DFT results

SevenNet-0 (machine-learned potential) gives Y4ZnAs4O (No. 215) a polycrystalline shear modulus in the Voigt-Reuss-Hill approximation of 31.93 GPa, a VRH Young's modulus of 81.43 GPa, a single-crystal elastic constant C11 of 88.61 GPa, a single-crystal elastic constant C12 of 46.16 GPa and a single-crystal elastic constant C44 of 42.00 GPa.
PET-MAD-S 1.6 (machine-learned potential) predicts that SnSi9 (R3m) has a polycrystalline shear modulus in the Voigt-Reuss-Hill approximation of 48.49 GPa, a VRH Young's modulus of 121.0 GPa, a single-crystal elastic constant C11 of 149.5 GPa, a single-crystal elastic constant C12 of 48.07 GPa, a single-crystal elastic constant C13 of 39.11 GPa and a single-crystal elastic constant C33 of 169.2 GPa.
PET-OMAD-S (machine-learned potential) predicts that HfZrTi2Si8 (No. 8) has a polycrystalline shear modulus in the Voigt-Reuss-Hill approximation of 94.72 GPa, a VRH Young's modulus of 229.0 GPa, a Hill-averaged Poisson ratio of 0.209, a longitudinal wave velocity of the polycrystalline aggregate of 6.877 km/s, an aggregate shear-wave velocity VS of 4.172 km/s and an elastic Debye temperature θD of 556.5 K.
WC gives CdSc2S4 (No. 82) a polycrystalline shear modulus in the Voigt-Reuss-Hill approximation of 8.89 GPa, a VRH Young's modulus of 23.88 GPa, a single-crystal elastic constant C11 of 29.79 GPa, a single-crystal elastic constant C12 of 22.28 GPa and a single-crystal elastic constant C13 of 22.31 GPa.
SevenNet-l3i5 (machine-learned potential) gives Cs2TaPAs (Immm) (remark: doubtful: it relaxed to a cell whose proportions differ from the given one's by over 8%) a polycrystalline shear modulus in the Voigt-Reuss-Hill approximation of 9.03 GPa, a VRH Young's modulus of 22.59 GPa, a Hill-averaged Poisson ratio of 0.251, a longitudinal wave velocity of the polycrystalline aggregate of 2.470 km/s, an aggregate shear-wave velocity VS of 1.425 km/s and an elastic Debye temperature θD of 136.3 K.
EAM (force field) gives PdNi3 (No. 47) a polycrystalline shear modulus in the Voigt-Reuss-Hill approximation of 56.94 GPa, a VRH Young's modulus of 151.7 GPa, a Hill-averaged Poisson ratio of 0.332, a longitudinal wave velocity of the polycrystalline aggregate of 4.823 km/s, an aggregate shear-wave velocity VS of 2.417 km/s and an elastic Debye temperature θD of 352.3 K.
r2SCAN+D3(BJ) predicts that La2GeBr2 (R-3m) has a polycrystalline shear modulus in the Voigt-Reuss-Hill approximation of 14.92 GPa, a VRH Young's modulus of 37.26 GPa, a single-crystal elastic constant C11 of 71.31 GPa, a single-crystal elastic constant C12 of 20.24 GPa and a single-crystal elastic constant C13 of 11.87 GPa.
SevenNet-0 (machine-learned potential) gives W2GeSi3 (C2/m) a polycrystalline shear modulus in the Voigt-Reuss-Hill approximation of 58.96 GPa and a VRH Young's modulus of 160.4 GPa.
PET-MAD-S 1.6 (machine-learned potential) gives TeMoO6 (No. 123) a polycrystalline shear modulus in the Voigt-Reuss-Hill approximation of 127.6 GPa, a VRH Young's modulus of 315.9 GPa, a single-crystal elastic constant C11 of 569.0 GPa, a single-crystal elastic constant C12 of 16.63 GPa, a single-crystal elastic constant C13 of 19.38 GPa and a single-crystal elastic constant C33 of 560.2 GPa.
LDA gives BaAgAs (No. 194) a polycrystalline shear modulus in the Voigt-Reuss-Hill approximation of 34.91 GPa, a VRH Young's modulus of 87.32 GPa, a single-crystal elastic constant C11 of 128.0 GPa, a single-crystal elastic constant C12 of 43.52 GPa, a single-crystal elastic constant C13 of 33.96 GPa and a single-crystal elastic constant C33 of 71.20 GPa.
SevenNet-l3i5 (machine-learned potential) gives InGa4N5 (No. 44) a polycrystalline shear modulus in the Voigt-Reuss-Hill approximation of 79.21 GPa and a VRH Young's modulus of 204.3 GPa.
r²SCAN gives alpha-cristobalite germanium(IV) oxide a polycrystalline shear modulus in the Voigt-Reuss-Hill approximation of 25.78 GPa, a VRH Young's modulus of 54.53 GPa, a single-crystal elastic constant C11 of 48.99 GPa, a single-crystal elastic constant C12 of 2.50 GPa, a single-crystal elastic constant C13 of 9.67 GPa and a single-crystal elastic constant C33 of 43.17 GPa. Measurements on GeO2 (amorphous) find a shear modulus of 18 GPa and a Young's modulus of 43.1 GPa.
PET-OMat-S (machine-learned potential) gives AlNb2AsS4 (P-3m1) a polycrystalline shear modulus in the Voigt-Reuss-Hill approximation of 37.51 GPa, a VRH Young's modulus of 98.52 GPa, a single-crystal elastic constant C11 of 145.5 GPa, a single-crystal elastic constant C12 of 58.28 GPa, a single-crystal elastic constant C13 of 39.38 GPa and a single-crystal elastic constant C33 of 235.5 GPa.
SevenNet-0 (machine-learned potential) predicts that Ni4GeSi3 (No. 6) has a polycrystalline shear modulus in the Voigt-Reuss-Hill approximation of 35.58 GPa and a VRH Young's modulus of 99.24 GPa.
r²SCAN predicts that langasite-type Sr3Ga3Si2TaO14 has a polycrystalline shear modulus in the Voigt-Reuss-Hill approximation of 50.71 GPa, a VRH Young's modulus of 131.2 GPa, a single-crystal elastic constant C11 of 158.5 GPa, a single-crystal elastic constant C12 of 68.12 GPa and a single-crystal elastic constant C13 of 75.92 GPa.
SevenNet-l3i5 (machine-learned potential) gives zinc aluminate (No. 227) (at the lattice parameters of ZnGa2O4) a polycrystalline shear modulus in the Voigt-Reuss-Hill approximation of 82.84 GPa, a VRH Young's modulus of 204.0 GPa, a single-crystal elastic constant C11 of 194.4 GPa, a single-crystal elastic constant C12 of 92.62 GPa, a single-crystal elastic constant C44 of 114.8 GPa and a Hill-averaged Poisson ratio of 0.231. Measurements on unstrained ZnAl2O4 (gahnite, Fd-3m) find a shear modulus of 95.1 GPa (Voigt-Reuss-Hill average, Brillouin scattering). Measurements on unstrained ZnAl2O4 (spinel, Fd-3m) find a Young's modulus of 242 GPa (ceramic, fully dense), a C11 of 295 GPa (single crystal, 298 K, Brillouin scattering), a C12 of 163 GPa (single crystal, 298 K, Brillouin scattering) and a C44 of 139 GPa (single crystal, 298 K, Brillouin scattering).
SevenNet-l3i5 (machine-learned potential) predicts that Na2TaNbO6 (No. 148) has a polycrystalline shear modulus in the Voigt-Reuss-Hill approximation of 54.50 GPa, a VRH Young's modulus of 143.3 GPa, a single-crystal elastic constant C11 of 235.5 GPa, a single-crystal elastic constant C12 of 69.04 GPa, a single-crystal elastic constant C13 of 82.49 GPa and a single-crystal elastic constant C33 of 222.9 GPa.
PET-MAD-S 1.6 (machine-learned potential) predicts that CsY2CAs (No. 99) has a polycrystalline shear modulus in the Voigt-Reuss-Hill approximation of 16.00 GPa, a VRH Young's modulus of 40.17 GPa, a single-crystal elastic constant C11 of 69.94 GPa, a single-crystal elastic constant C12 of 38.06 GPa, a single-crystal elastic constant C13 of 9.04 GPa and a single-crystal elastic constant C33 of 30.04 GPa.
PET-OMat-S (machine-learned potential) gives HfNbO4 (No. 7) a polycrystalline shear modulus in the Voigt-Reuss-Hill approximation of 87.91 GPa, a VRH Young's modulus of 230.3 GPa, a Hill-averaged Poisson ratio of 0.310, a longitudinal wave velocity of the polycrystalline aggregate of 6.296 km/s, an aggregate shear-wave velocity VS of 3.305 km/s and an elastic Debye temperature θD of 487.1 K.
PET-OMat-S (machine-learned potential) gives indium mononitride (No. 216) a polycrystalline shear modulus in the Voigt-Reuss-Hill approximation of 55.29 GPa, a VRH Young's modulus of 143.8 GPa, a single-crystal elastic constant C11 of 162.4 GPa, a single-crystal elastic constant C12 of 98.49 GPa, a single-crystal elastic constant C44 of 79.79 GPa and a Hill-averaged Poisson ratio of 0.300.
PET-OMat-S (machine-learned potential) gives Nb4VC2N3 (No. 8) a polycrystalline shear modulus in the Voigt-Reuss-Hill approximation of 132.3 GPa, a VRH Young's modulus of 340.2 GPa, a Hill-averaged Poisson ratio of 0.286, a longitudinal wave velocity of the polycrystalline aggregate of 7.683 km/s, an aggregate shear-wave velocity VS of 4.205 km/s and an elastic Debye temperature θD of 630.6 K.
PBE predicts that Sn3N4 (I-43d) has a polycrystalline shear modulus in the Voigt-Reuss-Hill approximation of 43.65 GPa, a VRH Young's modulus of 111.1 GPa, a single-crystal elastic constant C11 of 107.8 GPa, a single-crystal elastic constant C12 of 68.56 GPa and a single-crystal elastic constant C44 of 73.93 GPa. As measured, Sn3N4 (γ, spinel, Fd-3m) has a shear modulus of 64 GPa (nanoindentation).
MACE-MPA-0 (machine-learned potential) gives CdHgTe2 (P4/mmm) a polycrystalline shear modulus in the Voigt-Reuss-Hill approximation of 15.90 GPa, a VRH Young's modulus of 42.41 GPa, a single-crystal elastic constant C11 of 63.16 GPa, a single-crystal elastic constant C12 of 35.91 GPa, a single-crystal elastic constant C13 of 28.85 GPa and a single-crystal elastic constant C33 of 68.75 GPa.
PBE predicts that Al4PN3 (No. 215) has a polycrystalline shear modulus in the Voigt-Reuss-Hill approximation of 85.59 GPa, a VRH Young's modulus of 214.6 GPa, a single-crystal elastic constant C11 of 217.9 GPa, a single-crystal elastic constant C12 of 109.0 GPa, a single-crystal elastic constant C44 of 116.0 GPa and a Hill-averaged Poisson ratio of 0.254.
MACE-MPA-0 (machine-learned potential) predicts that Lu2ScAlO6 (No. 123) has a polycrystalline shear modulus in the Voigt-Reuss-Hill approximation of 106.0 GPa, a VRH Young's modulus of 266.5 GPa, a single-crystal elastic constant C11 of 326.5 GPa, a single-crystal elastic constant C12 of 141.5 GPa, a single-crystal elastic constant C13 of 87.05 GPa and a single-crystal elastic constant C33 of 359.6 GPa.
PBE predicts that Ca3SnS (Pm-3m) has a polycrystalline shear modulus in the Voigt-Reuss-Hill approximation of 28.47 GPa, a VRH Young's modulus of 68.78 GPa, a single-crystal elastic constant C11 of 100.0 GPa, a single-crystal elastic constant C12 of 8.84 GPa and a single-crystal elastic constant C44 of 20.58 GPa.
Stillinger-Weber (force field) gives Hg3S2Se (No. 8) a polycrystalline shear modulus in the Voigt-Reuss-Hill approximation of 22.19 GPa, a VRH Young's modulus of 59.51 GPa, a Hill-averaged Poisson ratio of 0.341, a longitudinal wave velocity of the polycrystalline aggregate of 3.409 km/s, an aggregate shear-wave velocity VS of 1.676 km/s and an elastic Debye temperature θD of 188.9 K.
optB88-vdW predicts that zirconium(IV) selenide (No. 164) has a polycrystalline shear modulus in the Voigt-Reuss-Hill approximation of 26.06 GPa, a VRH Young's modulus of 64.10 GPa, a single-crystal elastic constant C11 of 117.4 GPa, a single-crystal elastic constant C12 of 26.96 GPa and a single-crystal elastic constant C13 of 14.23 GPa.
PET-OMat-S+D3(BJ) (machine-learned potential) predicts that Al5P4As (No. 44) has a polycrystalline shear modulus in the Voigt-Reuss-Hill approximation of 44.83 GPa and a VRH Young's modulus of 114.3 GPa.
PET-OMat-S (machine-learned potential) gives FeCo3Ni (No. 160) a polycrystalline shear modulus in the Voigt-Reuss-Hill approximation of 76.79 GPa, a VRH Young's modulus of 200.4 GPa, a single-crystal elastic constant C11 of 309.4 GPa, a single-crystal elastic constant C12 of 124.3 GPa, a single-crystal elastic constant C13 of 81.14 GPa and a single-crystal elastic constant C33 of 346.6 GPa.
MACE-MPA-0 (machine-learned potential) gives Co5Pt3Ni2 (No. 10) a polycrystalline shear modulus in the Voigt-Reuss-Hill approximation of 109.3 GPa, a VRH Young's modulus of 282.7 GPa, a Hill-averaged Poisson ratio of 0.293, a longitudinal wave velocity of the polycrystalline aggregate of 5.333 km/s, an aggregate shear-wave velocity VS of 2.885 km/s and an elastic Debye temperature θD of 411.8 K.
MACE-MPA-0+D3(BJ) (machine-learned potential) gives LaGaTe3 (No. 156) (remark: doubtful: it relaxed to a cell whose proportions differ from the given one's by over 8%) a polycrystalline shear modulus in the Voigt-Reuss-Hill approximation of 8.27 GPa, a VRH Young's modulus of 23.06 GPa, a single-crystal elastic constant C11 of 47.25 GPa, a single-crystal elastic constant C12 of 30.53 GPa, a single-crystal elastic constant C13 of 33.31 GPa and a single-crystal elastic constant C33 of 37.55 GPa.